Simulation summary

Q: What does PBE0-D3(BJ) on r²SCAN+rVV10 geometries give for the reaction Al-N + HF → Al-F + H-N of one molecule with one Al-N bond in glassy AlN (at one 2.04 Å bond picked for a low transition state, with the attacked Al bonded to 4 N, and the leaving N to 4 Al at angles of 87°, 114° and 116° to the bond) (remark: a learned potential made the glass; the molecule falls apart with no barrier)?
A: The calculated gap of the cell at Γ (in the product) is 4.35 eV.